Simulation summary

Crystal, Case, observed, Method, Computed minimum direct band gap [eV]
CdI2-type Se₂Sn, 1 GPa, "Se2Sn (CdI2 type, P-3m1) at ambient pressure: smallest direct gap 1.62 eV (single crystal, 300 K, forbidden direct transitions, optical absorption edge)", DD-r2SCANH, 1.959